We ran harmonic transition-state theory on rev-vdW-DF2 on the step Al(MeNC(Me)NMe)* → Al* + MeNC(Me)NMe* on the (110) facet of RuAl with mixed Al–Ru termination (Me-amd: N,N'-dimethylacetamidinate) (remark: this method missed its lab check on barriers; DFT didn't follow the whole path) and found that its log10 of the forward rate constant in s⁻¹ (200 °C) is 2.9, its log10 of the forward rate constant in s⁻¹ (300 °C) is 4.1, its log10 of the forward rate constant in s⁻¹ (400 °C) is 5.0 and its log10 of the backward rate constant in s⁻¹ (300 °C, per site at unit coverages) is 8.0.

We ran harmonic transition-state theory on r2SCAN+rVV10//rev-vdW-DF2 on the reaction AlH2(iPr-amd)* → AlH(iPr-amd)* + H* on Al/Cu-terminated θ-CuAl2(101) (iPr-amd: N,N'-diisopropylacetamidinate) (remark: the same calculation in rev-vdW-DF2 missed its lab check on barriers) and found that its log10 of the forward rate constant in s⁻¹ (200 °C) is 10.7, its log10 of the forward rate constant in s⁻¹ (300 °C) is 11.2, its log10 of the forward rate constant in s⁻¹ (400 °C) is 11.5, its log10 of the backward rate constant in s⁻¹ (300 °C, per site at unit coverages) is 8.2 and its log10 of the reaction probability per collision from the gas (300 °C) is 0.0.

When the reaction HCOOH* → HCO* + OH* on Rh(111) precovered with 1.3 (Cp) per nm² (1.57 nm² cell) is calculated with harmonic transition-state theory on optB88-vdW//rev-vdW-DF2 (remark: the same calculation in rev-vdW-DF2 missed its lab check on clean surfaces' barriers), the log10 of the forward rate constant in s⁻¹ (200 °C) is 9.4, the log10 of the forward rate constant in s⁻¹ (300 °C) is 9.8, the log10 of the forward rate constant in s⁻¹ (400 °C) is 10.1 and the log10 of the backward rate constant in s⁻¹ (300 °C, per site at unit coverages) is 8.7.

We ran harmonic transition-state theory on rev-vdW-DF2 on the reaction MoH2(EtCp)2* → MoH(EtCp)2* + H* on Mo(110) precovered with 1.7 (EtCp) per nm² (1.75 nm² cell) (remark: this method missed its lab check on clean surfaces' barriers; an adsorbate's ring lies on the surface, and has nearly left its metal; may be too fast, as any rise to the separated fragments isn't counted) and found that its log10 of the forward rate constant in s⁻¹ (200 °C) is 11.4, its log10 of the forward rate constant in s⁻¹ (300 °C) is 11.7 and its log10 of the forward rate constant in s⁻¹ (400 °C) is 11.9.

When the bond-breaking step CH3CH2OH* → CH3CHOH* + hydrogen adatom on ruthenium (0001) with a preadsorbed PF3 density of 2.9 nm⁻² (1.02 nm² cell) is calculated with harmonic transition-state theory on r2SCAN+rVV10//rev-vdW-DF2 (remark: the same calculation in rev-vdW-DF2 missed its lab check on clean surfaces' barriers), the log10 of the forward rate constant in s⁻¹ (200 °C) is 6.2, the log10 of the forward rate constant in s⁻¹ (300 °C) is 7.3, the log10 of the forward rate constant in s⁻¹ (400 °C) is 8.1 and the log10 of the backward rate constant in s⁻¹ (300 °C, per site at unit coverages) is 5.6.

We ran harmonic transition-state theory on optB88-vdW//rev-vdW-DF2 on the decomposition of surface-bound Al(N(CH3)2)(C5H5) into adsorbed Al(N(CH3)2) and cyclopentadienyl fragments on the (110) face of IrAl terminated by aluminum and iridium (remark: the same calculation in rev-vdW-DF2 missed its lab check on barriers; an adsorbate's ring lies on the surface, and has nearly left its metal) and found that its log10 of the forward rate constant in s⁻¹ (200 °C) is 10.0, its log10 of the forward rate constant in s⁻¹ (300 °C) is 10.6 and its log10 of the forward rate constant in s⁻¹ (400 °C) is 11.1.

When the reaction Hf(CH3O)* → Hf* + CH3O* on Si-terminated HfSi(210) (axes b < c < a) is calculated with harmonic transition-state theory on RPBE//rev-vdW-DF2 (remark: the saddle has no imaginary mode on a rigid slab), the log10 of the forward rate constant in s⁻¹ (200 °C) is -1.4, the log10 of the forward rate constant in s⁻¹ (300 °C) is 1.1, the log10 of the forward rate constant in s⁻¹ (400 °C) is 2.9 and the log10 of the backward rate constant in s⁻¹ (300 °C, per site at unit coverages) is 7.5.

We ran harmonic transition-state theory on RPBE//rev-vdW-DF2 on the reaction MoH2Cp2* → MoH2(cyclo[CCHCHCHCH])(Cp)* + H* on Si-terminated tetragonal MoSi2(112) precovered with 19.4 Mo per nm² (1.65 nm² cell) (remark: an adsorbate's ring lies on the surface, and has nearly left its metal; an adsorbed state may be short-lived; may be too fast, as any rise to the separated fragments isn't counted) and found that its log10 of the forward rate constant in s⁻¹ (200 °C) is 6.5, its log10 of the forward rate constant in s⁻¹ (300 °C) is 7.6 and its log10 of the forward rate constant in s⁻¹ (400 °C) is 8.3.

We ran harmonic transition-state theory on RPBE//rev-vdW-DF2 on the reaction Co(acac)2* → Co(CH3C(O)CHC(CH2)O)(acac)* + H* on Co/Si-terminated CoSi(100) precovered with 20.5 Co per nm² (1.56 nm² cell, acac: acetylacetonate) (remark: may include the slab's own magnetism; may be too fast, as any rise to the separated fragments isn't counted) and found that its log10 of the forward rate constant in s⁻¹ (200 °C) is 5.0, its log10 of the forward rate constant in s⁻¹ (300 °C) is 6.2, its log10 of the forward rate constant in s⁻¹ (400 °C) is 7.1 and its log10 of the reaction probability per collision from the gas (300 °C) is -13.7.

When the reaction SiH2Cl2* → SiH2Cl* + Cl* on Si-terminated PtSi(011) (axes b < a < c) precovered with 3.8 CH2CHCH2 per nm² (1.58 nm² cell) is calculated with harmonic transition-state theory on RPBE//rev-vdW-DF2 (remark: the barrier may be too high, as the path starts above the reactants' lowest state; the layer rearranges into a higher form than its reference, and a lower one may exist; the reactant is unbound in this method, so this means little), the log10 of the forward rate constant in s⁻¹ (200 °C) is -4.0, the log10 of the forward rate constant in s⁻¹ (300 °C) is -1.2 and the log10 of the forward rate constant in s⁻¹ (400 °C) is 0.7.

We ran harmonic transition-state theory on r2SCAN+rVV10//rev-vdW-DF2 on the reaction SiFN(CH3)2* → SiN(CH3)2* + F* on Si/Ti-terminated C54-TiSi2(131) (axes a < b < c) (remark: the same calculation in rev-vdW-DF2 missed its lab check on barriers) and found that its log10 of the forward rate constant in s⁻¹ (200 °C) is 11.0, its log10 of the forward rate constant in s⁻¹ (300 °C) is 11.3, its log10 of the forward rate constant in s⁻¹ (400 °C) is 11.6 and its log10 of the backward rate constant in s⁻¹ (300 °C, per site at unit coverages) is 6.5.

When the reaction ScCp2Cl* + Si* → ScCp2* + SiCl* on Sc/Si-terminated ScSi(010) (axes c < a < b) is calculated with harmonic transition-state theory on RPBE//rev-vdW-DF2 (remark: no saddle, and the path may rise further), the log10 of the forward rate constant in s⁻¹ (200 °C, per site at unit coverages) is -13.5, the log10 of the forward rate constant in s⁻¹ (300 °C, per site at unit coverages) is -8.9 and the log10 of the forward rate constant in s⁻¹ (400 °C, per site at unit coverages) is -5.7.